crystal; symmetry; case; method; magnetic moment per atom [μB/atom]
CsCoMo2O8; P-1; -; r²SCAN; 0.00
Li3Fe3PdO8; R-3m; -0.8% biaxial strain in the (0001) plane; revTPSS; 1.00